Simulation summary

1. a-InGaZnO4 obtained at a quenching rate of 3 K ps⁻¹, O atom (bonded to 1 In and 2 Ga; 3.12 Å from the defect) at an O vacancy (charge 0; the missing O was bonded to 1 In and 2 Ga; nearest metals Ga at 1.7 Å, In at 1.9 Å, Ga at 2.4 Å, In at 3.3 Å and Ga at 3.4 Å): r²SCAN (remark: such values missed their lab check; a learned potential made the glass) quadrupole coupling C_Q of ¹⁷O 5.59 MHz, field-gradient asymmetry η 0.36